Formula  Symmetry  Case  Theory  Result
rhombohedral Sc3Ti4N7  R3, no. 146  -  DFT-r2SCAN  density 4.94 g/cm³; energy above competing phases 13 meV/atom; cohesive energy 6.63 eV/atom; states at Fermi level 0.34 per eV per atom
orthorhombic Ag2SiTe3  Cmc2_1, no. 36  temperature: 600, bands: hse06, carriers: holes, doping: 19  r2SCAN's bands fitted to HSE06's (with spin-orbit coupling)  band gap of the bands used, in HSE06 with spin-orbit coupling 1.12 eV
triclinic calcium pyrovanadate  P-1, no. 2  -  DFT-HSE06  net magnetic moment 0.00 μB per atom
chalcopyrite magnesium silicon diphosphide  -  temperature: 300  Boltzmann equation in r2SCAN  mean lattice thermal conductivity in r2SCAN at 300 K 26.0 W/(m K); lattice thermal conductivity in its worst direction at 300 K by the Boltzmann equation in r2SCAN 26.07 W/(m K); ratio of the best direction's lattice thermal conductivity to the worst's at 300 K by the Boltzmann equation in r2SCAN 1.02; mean width of the phonons, as a share of their frequency, at 300 K by the Boltzmann equation in r2SCAN 0.58 %; share of the lattice thermal conductivity that is tunnelling between modes at 300 K by the Boltzmann equation in r2SCAN 0.85 %
Li2CuVO4  Pmn21  (230) surface  DFT-r2SCAN  surface energy 0.54 J/m²
BeZnSn2As4  I-4  -  DFT-r2SCAN  volume 23.7 Å³ per atom
hexagonal AcZn2  P6_3/mmc, no. 194  -  DFT-r2SCAN  calculated band gap 0.00 eV
CaCu2Ga  Pna21  (101) surface  DFT-r2SCAN  surface energy 1.09 J/m²